DFT results

LaRhGe (110) in I4₁md, #109 (slab thickness = 12.2 Å) was studied in DFT-r2SCAN, where its density of states within about 0.2 eV of the Fermi level equals 0.644 states/eV per atom. Sc₄ZrPd₅ (110) in P4/mmm, #123 (slab thickness = 6.8 Å) was studied in DFT-HSE06, where its density of states within about 0.2 eV of the Fermi level equals 0.514 states/eV per atom.